AlNbO4 (Cmmm)
functional: r2SCAN+D3(BJ)
effective mass of electrons: 0.93 m_0

Sr₂PdSe (R3̄m, No. 166)
functional: LDA+SOC
effective mass of electrons: 0.17 m_0

Ba3SrGe2S8 (Pm)
functional: SG4
remark: doubtful
effective mass of electrons: 0.72 m_0

K₅CuO₄ (C2/m, No. 12)
functional: PBEsol
effective mass of electrons: 5.14 m_0

MgLu₂SiO₆ (I4/m, No. 87)
functional: r²SCAN
effective mass of electrons: 0.72 m_0

HgPbS₂ (P4̄m2, No. 115)
functional: AM05
effective mass of electrons: 0.28 m_0

Li₂LaBiSe₄ (P2/m, No. 10)
functional: r²SCAN
effective mass of electrons: 0.36 m_0

NaLiMg₂I₆ (Cm, No. 8)
functional: PBEsol+D3
effective mass of electrons: 0.30 m_0

Ba₂PCl (R3̄m, No. 166)
functional: optB88-vdW
effective mass of electrons: 0.48 m_0

Mg3AsCl3 (Pm-3m)
functional: r²SCAN
effective mass of electrons: 0.35 m_0

Cs2Rb3AgO2Te (Pmm2)
functional: GAM
effective mass of electrons: 0.48 m_0

PbLa₂SnO₆ (R3, No. 146)
functional: LDA
effective mass of electrons: 1.94 m_0

BeCdGe₂As₄ (I4̄, No. 82)
functional: GLLB-SC
remark: doubtful
effective mass of electrons: 0.21 m_0

Al₂BN₂P (Imm2, No. 44)
functional: r²SCAN
effective mass of electrons: 0.33 m_0

Ba₂SnOS₃ (Immm, No. 71)
functional: r2SCAN+D3(BJ)
effective mass of electrons: 0.34 m_0

KCdP (P4/nmm, No. 129)
functional: PBEsol
effective mass of electrons: 0.11 m_0

MoSnS2Te2 (C2)
functional: TM
remark: doubtful
effective mass of electrons: 0.54 m_0

CsLaTe₂ (R3m, No. 160)
functional: PBEsol
effective mass of electrons: 0.59 m_0

Cs3RbAu2As2 (Pm)
functional: PBEsol+D3(BJ)
effective mass of electrons: 0.26 m_0

YInO₃ (R3c, No. 161)
functional: mTASK
effective mass of electrons: 0.44 m_0

Bi₄SeS₃Te₂ (Pm, No. 6)
functional: r²SCAN
effective mass of electrons: 0.18 m_0

AsGaO₂S (P4mm, No. 99)
functional: r2SCAN+D3(BJ)
effective mass of electrons: 0.26 m_0

Na2Li4AcScP4 (C2/m)
functional: PBEsol
remark: doubtful
effective mass of electrons: 0.47 m_0

Mg₄S₂SeTe (Amm2, No. 38)
functional: TASK
effective mass of electrons: 0.35 m_0